Calculated properties

crystal	symmetry	theory	remark	result
Y2PdAl8	P4/mmm	r2SCAN	-	absorption of a small sphere in water (400 to 700 nm) 10 μm²/μm³; absorption of a small sphere in water (700 to 1350 nm) 5.2 μm²/μm³
orthorhombic LaCuGa2Si	Imm2, orthorhombic	r2SCAN	-	electrons per atom (filled shells, La 5d) 2.2; band centre from the Fermi level (filled shells, La 5d) -2.98 eV; electrons per atom (filled shells, La 4f) 0.2; band centre from the Fermi level (filled shells, La 4f) -1.83 eV; electrons per atom (filled shells, Cu 3d) 9.7; band centre from the Fermi level (filled shells, Cu 3d) -3.62 eV
hexagonal Zr5CBi3	P6_3/mcm, hexagonal	r2SCAN	-	states at the Fermi level 0.67 per eV per atom
InNbF6	R-3	r2SCAN	-	electron mass (in the ab plane) 9.5 m_e; electron mass (along c) 6.7 m_e
Y3Ru2Tl	P4/mmm	r2SCAN	-	mean interband ε2 from 800 to 2500 nm 20
Ba2SrCaSe4	P2/m	r2SCAN+rVV10	-	electron effective mass 0.45 electron masses
monoclinic AgBi3O6	P2_1/c, monoclinic	r2SCAN shifted to the HSE06 gap	-	refractive index at long wavelengths 2.50; electronic permittivity 6.26; refractive index at 589 nm 2.83; birefringence at long wavelengths 0.086; birefringence at 589 nm 0.183; onset of direct absorption at 1 per μm 2.32 eV
Rb4Sn3Cl10	I4/mmm	r2SCAN+rVV10	-	electron density of states mass 0.92 m_e; effective density of conduction states at 300 K 2.2e+19 per cm³; distance to the next conduction band 0.00 eV; hole mass 0.18 m_e; hole density of states mass 0.40 m_e; effective density of valence states at 300 K 6.5e+18 per cm³
Ca2NbN3	Cmce	HSE06	-	calculated least direct gap 2.80 eV; calculated band gap with spin-orbit coupling 2.80 eV
trigonal MgSnTe2	P3m1, trigonal	r2SCAN+rVV10	-	mean Bader charge (Mg) 1.59 e; mean Bader charge (Sn) 0.74 e; mean Bader charge (Te) -1.16 e
triclinic BaIrGa3	P-1, triclinic	r2SCAN	-	states at the Fermi level 0.21 per eV per atom
monoclinic (H3O)Nd(SO4)2	P2_1/c, monoclinic	r2SCAN+rVV10	-	mean Bader basin volume (Nd) 15.6 Å³; mean Bader basin volume (H) 1.4 Å³; mean Bader basin volume (S) 3.5 Å³; mean Bader basin volume (O) 14.7 Å³
trigonal CsHoMnCl6	P312, trigonal	HSE06	4f levels left out	calculated band gap 5.51 eV
tetragonal Sr2Pt3AlSi4	P-4m2, tetragonal	r2SCAN	-	interband ε2 (0.5 eV) 71; interband ε2 (0.75 eV) 33; interband ε2 (1 eV) 24; interband ε2 (1.25 eV) 19; interband ε2 (1.5 eV) 19; interband ε2 (2 eV) 10
cubic LaYMgAl	F-43m, cubic	r2SCAN	-	elastic constant (C11) 71.5 GPa; elastic constant (C12) 37.9 GPa; elastic constant (C44) 53.7 GPa
C26H18Br2Cl2CuN4O6S2	P-1	HSE06	-	calculated band gap 2.92 eV